Computed values

glassy InGaZnO4, O atom (bonded to 1 In, 2 Ga and 1 Zn; 3.89 Å from the defect) at interstitial H (charge -1; as H on metal; nearest metals Ga at 1.8 Å, In at 2.0 Å, Ga at 2.9 Å, In at 2.9 Å and In at 3.0 Å) by LAK on r2SCAN geometries (remark: such values missed their lab check; a learned potential made the glass; usually not the lowest form at this charge) -> ¹⁷O quadrupolar coupling constant C_Q 3.23 MHz